| Compound | Symmetry | Functional | Remark | Excess enthalpy over a mechanical mixture of Pm-3m LaCd and Pm-3m YCd [meV atom⁻¹] |
|---|---|---|---|---|
| Cd3 La1 Y2 | #164 | DFT (LDA) | doubtful: it includes the strain energy of another functional's geometry | 26.92 |